Simulation summary

| Compound | Symmetry | System | Method | Remark | Surface energy σ [J/m2] |
|---|---|---|---|---|---|
| In₂Ga₂AlP₅ | R3m | (112̄0) slab, 8.0 Å film | r2SCAN | doubtful: it includes the strain energy of another functional's geometry | 0.8 |
| monoclinic KO₃Cl | P2₁/m | (010) slab, 8.4 Å film | PBEsol | - | 0.2 |
| InGaN2 | Cm | (010) surface, 6.8 Å film | r2SCAN | doubtful: it includes the strain energy of another functional's geometry | 1.5 |
| BAlAsSb | R3m | (112̄0) slab, 5.8 Å film | PBE+rVV10L | doubtful: it includes the strain energy of another functional's geometry | 0.9 |
| Au₂CuSn₃ | P3̄m1 | (101̄0) slab, 11.1 Å film | PET-OMAD-S (machine-learned potential) | - | 0.7 |
| LiBe₂PbGe | P4/nmm | (100) slab, 3.9 Å film | PBEsol | doubtful: it includes the strain energy of another functional's geometry | 0.6 |
| B2 NiAl | Pm3̄m | (110) slab, 6.1 Å film | RPBE | doubtful: it includes the strain energy of another functional's geometry | 1.4 |
| CuPt-ordered Ga2PAs | R3m | (11-20) surface, 8.0 Å film | RPBE | doubtful: it includes the strain energy of another functional's geometry | 0.5 |